Simulation summary

Task: estimate the HSE06, as a correction to r²SCAN result for the (0 1 0) surface of monoclinic Ga<sub>4</sub>TiO<sub>8</sub> (C2/m) (against: SiC).
Answer: ionisation energy by HSE06 7.97 eV and electron affinity by HSE06 3.71 eV

Q: What does HSE06 give for monoclinic ScNb<sub>3</sub>O<sub>9</sub> (P2<sub>1</sub>/m)?
A: The calculated least direct gap is 4.93 eV, the density is 4.58 g/cm³ and the energy above competing phases is 102 meV/atom.